Formula, Space group, System, Functional, Average volume per atom [Å³/atom]
orthorhombic CaS₂, Immm, -, MACE-MPA-0 (machine-learned potential), 23.7
In3Al2P2Sb3, R3m, -1.5% uniaxial strain along [1-100], GGA-PBEsol, 28.3
rhombohedral AlBiF₆, R3̄, pressure: 4 GPa, vdW-DF3-opt2, 12.4
tetragonal CoHfGe₂, P4/nmm, biaxially strained by +1.5% in the (110) plane, HSE, 16.0